First-principles data

SevenNet-l3i5 (machine-learned potential) predicts that ordered Ga0.5Al0.5N in P3m1 has a Hill-averaged shear modulus GH of 103.3 GPa, a Hill Young's modulus EH of 260.5 GPa, a C11 of 333.0 GPa, a C12 of 128.0 GPa, a C13 of 90.15 GPa and a C33 of 351.1 GPa.

MACE-MPA-0 (machine-learned potential) gives AlInO3 in R3c (-3% uniaxial strain along [11-20]) (remark: without LO-TO splitting) a top zone-centre optical mode of 667 cm-1.

PET-OMat-S (machine-learned potential) predicts that zinc-blende InN (+2% uniaxial strain along [111], other dimensions held) has an energy relative to the unstrained structure of 4.449 meV per atom and a uniaxial stress (+ tensile, − compressive) of 4.398 GPa.

DFT-PBE predicts that TaSn in P-3m1 (remark: doubtful) has a density of states N(E) averaged over approximately EF ± 0.2 eV of 0.650 states/eV per atom.

B3LYP predicts that ordered Cd0.5Zn0.5Se0.5Te0.5 in Pmm2 (-0.8% biaxial strain in the (100) plane) has a computed direct band gap of 1.708 eV.

Stillinger-Weber (force field) predicts that ordered CdS0.5Se0.5 in Cm (Cm order with 56% unlike pairs) has a V/N of 26.2 Å³ per atom.

DFT-r2SCAN gives ZrNb7N8 in Cmmm a heat of formation of -1.26 eV atom⁻¹.

LDA (VWN) predicts that EuLi2Ag3 in Cmmm has a maximum site-projected spin moment of 6.762 μ_B.

DFT-PBEsol gives LiNbO3 in P2_1/c a smallest first-neighbour distance of lithium of 1.904 Å and a longest Li bond length in the first coordination shell of 2.257 Å.

PBE+D3(BJ) gives HfSnS4 in P2/m (+1.5% biaxial strain in the (100) plane) a longest S bond length in the first coordination shell of 2.640 Å and a strain perpendicular to the (100) plane of -1.541 %.

rev-vdW-DF2 gives Sc2GeSb2Se7 in P-3m1 (-0.75% biaxial strain in the (0001) plane) an energy relative to the unstrained structure of 0.930 meV per atom and a half-trace of the in-plane stress tensor (compression negative) of -0.761 GPa.

DFT-PBE predicts that Fe5CoTe6 in P-3m1 has a total magnetic moment per atom of 0.87 μB per atom.